We ran r2SCAN on Ni6Cu3GaSi2 (P-3m1) and found that its total magnetic moment per atom is 0.00 μB/atom.
When trigonal Nb₂SnPbS₄ (P3̄m1) is calculated with r2SCAN+rVV10, the formation enthalpy is -1.04 eV/atom.
When the (100) surface of Li2Hf6Os5Cu2Sb6 (C2) is calculated with r2SCAN, the surface energy σ is 1.53 J/m2.
When a neutral Hg vacancy defect in orthorhombic Hg₃AgNd₂ (Fmmm) (Hg-rich conditions) is calculated with r2SCAN, the E_f is 1.49 eV.
When the (107) surface of La2Ni5P5 (I4/mmm) (no spin) is calculated with r2SCAN (remark: perhaps lowered by a distortion), the surface energy σ is 1.04 J/m2.
When tetragonal Cu₁₇SiP₉ (I4̄m2) is calculated with r2SCAN, the formation enthalpy is -0.10 eV/atom.
When orthorhombic ZnMg₂Te₃ (Imm2) is calculated with HSE06 with spin-orbit coupling where it matters, averaged at 300 K, over all directions, the average effective mass of holes with the HSE06 hybrid functional is 0.72 m_0.
We ran r2SCAN on SrZr4CN4 (R-3m) and found that its volume is 13.2 A^3/atom.